Calculated properties

1. cubic SnNbO3 [Pm-3m]: DFT-PBEsol density of states within about 0.2 eV of the Fermi level 0.404 states/eV per atom
2. rhombohedral ReLi2Cl6 [R-3]: DFT (LDA) (remark: not the ground state) hole mass (harmonic mean over directions) 2.058 m_e, largest spin moment on one atom 2.225 μB
3. trigonal Ga2PAs [P3m1], -1.5% biaxial strain in the (0001) plane: WC calculated smallest direct gap 0.986 eV [experiment: GaP0.5As0.5 (alloy, F-43m): smallest direct gap 2.04 eV (polycrystal, 1e+17 carriers per cm³, 300 K, electroreflectance)]
4. SbB2N3 [Cm]: DFT-PBE electron effective mass 0.65 m_e
5. HfNb3Si4 [Pm]: DFT-PBE shortest distance from Hf to its first shell of neighbours 2.646 Å, longest distance from Hf to its first shell of neighbours 2.844 Å
6. hexagonal Ti12BCSi4 [P-62m], -1.6% biaxial strain in the (0001) plane: DFT-PBE volume 14.2 Å³/atom
7. wurtzite copper(I) iodide [P6_3mc]: DFT-PBE lowest optical phonon at the zone centre (negative if imaginary) 41.29 cm⁻¹
8. tetragonal Nb3Ga2 [P4/mbm], on the lattice of Zr3Ga2: DFT (r2SCAN) density of states within about 0.2 eV of the Fermi level 0.440 states/eV per atom